| crystal | symmetry | system | theory | remark | result |
|---|---|---|---|---|---|
| H at an interstitial site in amorphous In-Ga oxide (In:Ga = 2:1 at. ratio) | - | mean over samples | r2SCAN + transition-state theory | a learned potential made the glass; the activation energy is too high, to judge by measurements | log10 of the defect diffusion coefficient in cm²/s at 100 °C, with the Fermi level at the CBM and trapping at charge -1 -19.0; log10 of the defect diffusion coefficient in cm²/s at 200 °C, with the Fermi level at the CBM and trapping at charge -1 -15.3; log10 of the defect diffusion coefficient in cm²/s at 300 °C, with the Fermi level at the CBM and trapping at charge -1 -12.9; log10 of the defect diffusion coefficient in cm²/s at 400 °C, with the Fermi level at the CBM and trapping at charge -1 -11.2 |
| Cu | Fm-3m | foreign Mn atom on the (100) crystal face, unreconstructed, with the step along [011], on the vicinal (9 -1 1) surface with terraces 11.4 Å wide, one Mn per 7.6 Å of step, with Mn in place of a top-layer Cu atom at the step's foot | r2SCAN+rVV10 on rescaled PBEsol geometries | - | Mn magnetic moment 4.1 μB |
| a-In–Ga–Zn–O with cation ratio In:Ga:Zn = 2:2:1 | - | Zn atom (bonded to 6 O at 1.99 to 2.37 Å), defect-free, quenched sample 3 | LAK on r2SCAN geometries | such values missed their lab check; a learned potential made the glass | ⁶⁷Zn quadrupole coupling C_Q (eQV_zz/h) 19.4 MHz |
| zinc blende GaSb | F-43m | sulfur on the antimony site (SSb) | HSE | this method missed its lab check | upper limit of the stable charge-state range 1 e; lowest stable defect charge state 0.00 e |
| wurtzite AlN | - | magnesium–vacancy complex (MgAl–VN), charge +2, atom: N with 3 Al at 1.83 to 1.88 Å and 1 Mg at 1.98 Å, 2.0 Å from the defect | r²SCAN | - | ground-state Bader charge of N -2.36 e; shift in the QTAIM atomic charge of N from its value in the defect-free crystal 0.04 e |
| non-crystalline AlOF | - | reaction AlBr* + F* + HBr(g) → AlBr2* + HF(g) at a top Al atom (originally bonded to 4 F and 2 O), in a rebuilt form of the surface, 1.39 nm² cell | ωB97M-V//r2SCAN+rVV10 | not checked against measurements; a state may be metastable; one site of one small amorphous model | ΔE_rxn for the ligand-uptake step 0.47 eV |
| CoSi | P213 | Ti on Co's site | RPBE | not checked against measurements; it's magnetic in only some functionals | formation energy relative to the most stable Ti site in the extreme Co-rich limit, where a native defect has zero formation energy 3.18 eV; formation energy relative to the most stable Ti site in the extreme Si-rich limit, where a native defect has zero formation energy 0.00 eV; ΔE_f relative to the most stable Ti site (midpoint chemical potentials) 1.46 eV |
| magnesium- and silicon-codoped wurtzite AlN, with 8.33% and 8.33% of cation sites occupied, respectively | - | (0001) film at +3% biaxial strain, one quasi-random Al40Mg4Si4N48 cell | r2SCAN+rVV10 | not checked against measurements | lattice constant a 3.202 Å; lattice constant c 4.886 Å |
| 4H-SiC(0001) with single-bilayer steps and hydrogen passivation everywhere but the reaction site | - | reaction GeH4(g) → GeH3* + H* (dissociative adsorption; GeH3 goes to the C atom and H to the Si atom) at an atom of a step's edge and the lower terrace's nearest (bare C and bare Si), 2.62 nm² cell | RPBE//r2SCAN+rVV10 | r2SCAN+rVV10 missed its lab check on barriers; a barrierless path may exist; a lower path may exist | activation barrier relative to the adsorbed state 0.28 eV; E_TS − E(separated reactants) 0.42 eV; E_a,rev 2.70 eV; overall energy barrier (largest rise from any state to a later one) 0.42 eV |
| rutile GeO2 | P42/mnm | Al on Ge's site, in its lowest form at each charge | r²SCAN | not checked against measurements | minimum principal component of the elastic dipole tensor, charge state -1, Fermi level at the valence band maximum (positive for expansion) -2.2 eV; second-largest principal value of the elastic dipole tensor P_ij at q = -1 with the Fermi level at the valence band edge (positive sign for expansion) -0.9 eV; largest eigenvalue of the defect force-dipole tensor at charge -1, with the Fermi level at the valence band edge (positive when the defect expands the lattice) 2.0 eV |
| α-Al2O3 | R-3c | Mg on Al's site next to a vacancy of O, in its lowest form at each charge | r²SCAN | the supercell may bias an open shell's anisotropy; not checked against measurements | formation energy sensitivity to equibiaxial tensile strain in the (001) plane for the defect with charge 0, ∂E_form/∂ε -94 meV/%; rate of change of the formation energy with uniaxial-stress tensile strain along [100], q = 0, lowest value over orientations -53 meV/%; dE_f/dε for uniaxial stress ∥ [100] (ε > 0 in tension, q = 0, max. over orientations) -10 meV/% |
| bare W(110) | - | reaction [C5H14NSi]* + HfCp(NMe2)3 → NMe2* + [C5H14NSi]Hf(C5H5)(NMe2)2* (HfCp(NMe2)3 = (cyclopentadienyl)tris(dimethylamido)hafnium) at a full inhibitor layer of (dimethylamino)trimethylsilane (bound by SiMe3(NMe2) → SiC5H14N* + ½ H2; 2.0 per nm²), 1.48 nm² cell, gas at 10 Pa | transition-state theory on rev-vdW-DF2//r2SCAN+rVV10 | not checked against measurements; from a constrained structure, not a true saddle; the final products' energy is unknown; with estimated vibrations | base-10 logarithm of the per-site net rate in s⁻¹ at 150 °C, assuming no competing reactions -37.5; base-10 logarithm of the per-site net rate in s⁻¹ at 250 °C, assuming no competing reactions -31.7; base-10 logarithm of the per-site net rate in s⁻¹ at 350 °C, assuming no competing reactions -27.7 |